Sc6Al2N (Fm-3m) by DFT (r2SCAN) -> average screening-induced shift of the scandium 2p3/2 level 0.06 eV